DFT results

bare rutile SnO2(110) slab, etch step CCl4(g) → CCl3 (near the surface, with no covalent bond to it) + Cl (on 1 Sn), where the CCl3 is held as a cation (CCl4 breaking its C-Cl bond), cell area 1.29 nm² by r²SCAN+rVV10 (remark: sensitive to the slab's thickness) -> vacuum-aligned HOMO level of the starting slab -7.83 eV, E_LUMO (slab, before reaction, vs. vacuum) -6.43 eV, Δμz per cell (TS − initial surface, z pointing out of the surface) 1.23 e Å
Si-Si back-bond oxidation of corner SiF-Si on an H-saturated Si10 cluster mimicking a (111) silicon face, by HO2⁻ anions in water, microsolvated by 3 additional H2O, c(etchant) = 1 mol/L, oxidation in multiple steps by ωB97M-V/C-PCM//B3LYP-D4 (remark: this method missed its lab check) -> Gibbs energy of the uncleaved intermediate referenced to infinitely separated reactants at 25 °C -0.7 kJ/mol, G(TS2) − G(separated reactants) for Si–O bond making, Si–Si and O–O bond breaking and H transfer at 25 °C 28.4 kJ/mol